| Compound | Case | Theory | Remark | Maximum energy along the proposed reaction path, relative to the gas-phase reactant [eV] |
|---|---|---|---|---|
| reaction Rh(CH2CHCHCH2)(Cp)* → Rh(Cp)* + CH2CHCHCH2* on Rh(111) precovered with 12.7 H per nm² | cell cross-section 1.57 nm^2 | r2SCAN+rVV10//rev-vdW-DF2 | the same calculation in rev-vdW-DF2 missed its lab check on clean surfaces' barriers; no saddle was found on the path; the slab's lower magnetic state isn't used | -0.51 |